With PBEsol, we obtain for the band of the umbrella of CH3 bonded to Si (3 modes per cell) at the reacting site before the step O-SiMe3* + ZnEt2 → O-ZnEt* + SiMe3Et (earlier: SiMe3(NMe2) binds at O-H and loses NMe2 as HNMe2) on hydroxylated (101) face of α-cristobalite SiO2 with 4.9 OH nm⁻² present as single silanols (1.6 nm² cell) (remark: not checked against measurements; rough, from few k-points) an IR intensity per cell summed over both in-plane directions of 99 km/mol.